Computed values

Q: What does RPBE//r2SCAN+rVV10 give for the etch step (*O)2SiF2 + Cl(g) → (*O)SiClF2 + *O• (Cl• breaking the Si-O back bond, from the Si side) on SiO2(0001) (α-quartz) bearing 9.7 F nm⁻² (1.44 nm² supercell) (remark: not checked against measurements; without the halogen atom's spin-orbit coupling)?
A: The E_ads before reaction (negative = bound) is 0.09 eV and the reaction energy relative to the separated reactants is 1.21 eV.